r2SCAN molecular dynamics gives the S recoil in molybdenum disulfide (2H polytype, bonded to 3 Mo, 150-atom supercell at 0 K, r2SCAN+rVV10 lattice, recoil along [0.7 0.3 -1 0.48], 31° off a bond direction, passing 0.8 Å from the S atom 4.4 Å ahead, single trajectory at 51.4 eV recoil) a potential energy over the perfect crystal's (at 442.21 fs) of 26.15 eV, a potential energy over the perfect crystal's (at 665.53 fs) of 23.29 eV and a potential energy over the perfect crystal's (at 992.02 fs) of 18.30 eV.

r2SCAN molecular dynamics predicts that the Al recoil in aluminum antimonide (F-43m, #216) (single 18.8 eV recoil along [-1 -0.72 0.65] in a 144-atom cell at 0 K, 4-fold Sb coordination, launched 11° from the vector to a bonded neighbour, initial line of flight passing 0.5 Å from the Sb atom 2.6 Å ahead) has a potential energy over the perfect crystal's (at 409.02 fs) of 8.33 eV, a potential energy over the perfect crystal's (at 608.68 fs) of 10.89 eV, a potential energy over the perfect crystal's (at 910.6 fs) of 8.84 eV and a potential energy over the perfect crystal's (at 1368.36 fs) of 7.80 eV.

PBEsol on r2SCAN geometries gives the S recoil in tungsten disulfide (2H polytype, bonded to 3 W, 150-atom supercell at 0 K, r2SCAN+rVV10 lattice, recoil along [0.7 0.3 -1 0.48], 31° off a bond direction, passing 0.8 Å from the S atom 4.4 Å ahead, single trajectory at 56.3 eV recoil) (remark: not checked against measurements) a potential energy over the perfect crystal's (at the trajectory's highest frame) of 38.24 eV.

r2SCAN molecular dynamics predicts that the W recoil in tungsten diselenide (2H polytype, bonded to 6 Se, 150-atom cell at 0 K, r2SCAN+rVV10 lattice, recoil about 3° off [10-10] and 65° from a bonded neighbour, impact parameter 1.5 Å to the W atom 2.9 Å ahead, single trajectory at 29.7 eV recoil energy) has a potential energy over the perfect crystal's (at 1057.03 fs) of 17.61 eV.